Simulation summary

Within r²SCAN+rVV10, the reaction In(CH3)3(g) → In(CH3)2* + CH3* (dissociative adsorption; In(CH3)2 goes to the N atom and CH3 to the Al atom) at two bonded surface atoms (bare Al and bare N) on clean (11-20)-oriented AlN surface (1.07 nm² cell) is found to have a ZPE contribution to the adsorption energy of the precursor state before reaction of 0.08 eV. Within binary-encounter-Bethe (BEB) theory on Hartree-Fock orbitals with an ωB97M-V threshold, gaseous InH(NMe3) (name: hydrido(trimethylamine)indium) (remark: not checked against measurements) is found to have a 50 eV total electron ionisation (EI) cross-section of 14.7 Å², a 70 eV total electron ionisation (EI) cross-section of 15.4 Å², a 100 eV total electron ionisation (EI) cross-section of 14.9 Å², a 200 eV total electron ionisation (EI) cross-section of 11.9 Å², a 500 eV total electron ionisation (EI) cross-section of 7.09 Å² and a 1000 eV total electron ionisation (EI) cross-section of 4.34 Å². Substitutional antimony on the gallium site in cubic gallium arsenide (charge 0, atom: As with 3 Ga at 2.47 Å and 1 Sb at 2.69 Å, 2.7 Å from the defect) was studied in r2SCAN meta-GGA, where its ground-state Bader charge of As equals -0.62 e and its As Bader charge variation ΔQ with respect to the perfect lattice equals 0.05 e. Within LAK on r²SCAN geometries, an O atom (bonded to 3 In and 1 Zn at 2.06 to 2.31 Å) in amorphous InGaZnO_x (In/Ga/Zn molar ratio 4/1/1) (defect-free, quenched sample 1) (remark: such values missed their lab check; a learned potential made the glass) is found to have a C_Q(¹⁷O) of 2.81 MHz. Within HSE06-D3(BJ)//r²SCAN+rVV10, the etch reaction PdCl2(s) + PMe3(g) → PdCl2(PMe3)(g) of periodic bulk crystal of PdCl₂ (space group Pnnm) (remark: only r2SCAN+rVV10 has a lab check's verdict) is found to have an overall reaction energy per atom removed of -0.23 eV. Within harmonic transition-state theory on rev-vdW-DF2, the surface reaction IrI₂_ads → IrI_ads + I_ads on single-crystal Ir(111) (remark: this method missed its lab check on barriers) is found to have a log10 of the forward rate coefficient in s⁻¹ at 200 °C of 9.3, a log10 of the forward rate coefficient in s⁻¹ at 300 °C of 9.8, a log10 of the forward rate coefficient in s⁻¹ at 400 °C of 10.2 and a 300 °C reverse rate constant per site at unit coverages, log10(k/s⁻¹) of 9.2. A surface Si atom (bonded to 4 O, and to O of the adsorbate; 3.3 Å below the adsorbate-free surface's top heavy atom) beside intact adsorbed Hf(OMe)4 on am-SiO₂ with a surface concentration of 4.1 Si-CH₃ moieties per nm² (coverage 0.69 per nm²) was studied in HSE06 ΔSCF on r²SCAN+rVV10 geometries (remark: its lab check passed, but had no case like this; one small patch, and a learned potential made the glass), where its silicon 2p3/2 ionisation energy referred to the adsorbate-free surface's vacuum level after calibration against a single measured line equals 108.44 eV and its Si 2p3/2 binding energy shift relative to the substrate peak equals 0.33 eV. An O atom (bonded to 3 In and 1 Zn; 3.69 Å from the defect) at interstitial H (charge +1; as a hydroxyl; nearest metals Zn at 2.3 Å, Zn at 2.4 Å, Zn at 2.4 Å, Zn at 2.6 Å and Zn at 2.6 Å) in amorphous InZnO_x (In/Zn = 1/3) was studied in r2SCAN meta-GGA (remark: such values missed their lab check; a learned potential made the glass), where its C_Q(¹⁷O) equals -1.87 MHz and its quadrupolar asymmetry equals 0.79. Within HSE06 on r²SCAN geometries, an O atom (bonded to 3 In and 1 Zn; 2.83 Å from the defect) at an O vacancy holding one H (charge +1; as H on metal; the missing O was bonded to 2 In and 2 Zn; nearest metals Zn at 2.0 Å, Zn at 2.0 Å, In at 2.1 Å, Zn at 3.2 Å and Ga at 3.3 Å) in amorphous InGaZnO4 (cooled at 270 K/ps) (remark: such values missed their lab check; a learned potential made the glass; includes a lasting rearrangement of the glass) is found to have a C_Q(¹⁷O) of 2.69 MHz. HfCl₄ on the bare (110) surface of rutile SnO₂ (coverage 0.78 per nm², intact) was studied in r²SCAN+rVV10 (remark: partly dissociated, with a bond stretched by over 18%; at best metastable, as a reacted form is lower in r2SCAN+rVV10), where its surface preparation energy (distortion to the adsorption geometry) equals 1.96 eV, its deformation energy of the adsorbate equals 4.00 eV, its adsorbate-surface interaction energy E_int at the adsorbed geometry equals -9.23 eV, its E_c^nl contribution to E_ads equals -0.65 eV, its zero-point vibrational energy difference upon adsorption equals 0.03 eV and its maximum adsorbate vibrational wavenumber (harmonic approximation) equals 366 cm-1. Cl at the Σ11 (113)[1-10] symmetric tilt grain boundary in fcc Rh (one solute atom per 0.84 nm²) was studied in RPBE (remark: only its sign in r2SCAN was checked against measurements), where its Rice-Wang change in work of separation per solute atom, solute at its most stable site on either fracture surface (negative if embrittling) equals -4.37 eV. A surface Si atom (bonded to 2 Si and Ge, and to O of the adsorbate; 1.4 Å below the adsorbate-free surface's top heavy atom) beside reacted O2 (inserted into a surface Si-Si bond) on H-terminated Si₀.₅Ge₀.₅(100)-(2×1) (one H per dimer atom) (coverage 0.82 per nm²) was studied in r²SCAN+rVV10 (remark: one random arrangement of the alloy; other products may be lower), where its shortest Si–Si bond equals 2.35 Å, its maximum bond distance r_max(Si–Si) equals 2.39 Å, its Si-Ge bond distance equals 2.39 Å and its d(Si–O_ads) equals 1.69 Å. Within HSE06-D3(BJ)//r²SCAN+rVV10, the reaction Al* + HfCl4(g) → [1 Hf in Al's place, with 1 Cl adsorbed]* + AlCl3(g) at a top Al atom (originally bonded to 3 O) on amorphous Al₂O₃ at zero adsorbate coverage (1.11 nm² cell) (remark: not checked against measurements; one patch of a glass that a learned potential made) is found to have a ΔE_conv of -0.18 eV. an isolated pair of neutral Cr and Re atoms (lowest electronic state found, head-on collision, by centre-of-mass energy) was studied in scalar-relativistic PBE0 (remark: not checked against measurements), where its distance of closest approach r_0 at E = 300 eV equals 0.840 Å, its distance of closest approach r_0 at E = 1000 eV equals 0.633 Å and its distance of closest approach r_0 at E = 3000 eV equals 0.4564 Å. Within RPBE//rev-vdW-DF2, the reaction Ta(N(CH3)2)(NH)* → Ta(N(CH3)2)N* + H* on N-terminated ε-TaN(10-11) (remark: this method puts whole depositions too far uphill) is found to have an energy change of the surface reaction, each species adsorbed on its own of -1.06 eV. One CH4 molecule in amorphous carbon-doped silicon oxide (SiCOH) with a methyl/Si molar ratio of one third (represented by Si₃₀C₁₀O₅₅H₃₀) (at one cell's bottleneck, centred 1.74 Å from the nearest atom of the undisturbed glass, closest contact H to H 2.02 Å) was studied in transition-state theory on r²SCAN+rVV10 (remark: not checked against measurements; the glass is a bond-switching model; uncertain by an order of magnitude or more; a real film may be far more permeable), where its log_10 of the 25 °C dilute-gas permeability through that cell, expressed in mol s⁻¹ m⁻¹ Pa⁻¹ equals -16.4, its log_10 of the 200 °C dilute-gas permeability through that cell, expressed in mol s⁻¹ m⁻¹ Pa⁻¹ equals -15.5 and its log_10 of the 400 °C dilute-gas permeability through that cell, expressed in mol s⁻¹ m⁻¹ Pa⁻¹ equals -15.0.